Formula, Symmetry, Case, Method, Principal ¹³C hyperfine value (smallest in size) [MHz], Principal ¹³C hyperfine value (middle in size) [MHz], Principal ¹³C hyperfine value (largest in size) [MHz], Core-polarization part of the isotropic ¹³C hyperfine coupling [MHz]
4H-SiC, P63mc, "B on Si's site next to Mg on Si's site, 4H polytype, charge +1, spin 1, on the quasi-cubic site of Si and the quasi-cubic site of Si, about C1 symmetry, nucleus: C with 3 Si at 1.85 to 1.87 Å and 1 Mg at 2.15 Å, with the most spin", DFT-HSE06, -1.08, -2.21, 67.0, -26.8
diamond (C), -, "Mg–O complex (Mg_{C}–O_{C}), charge +2, spin 1, about C3v symmetry, nucleus: C with 4 C at 1.53 to 1.55 Å, 2.33 Å from the atom with the most spin, mean of 6 alike", DFT-HSE06, 8.31, 8.45, 16.1, -2.48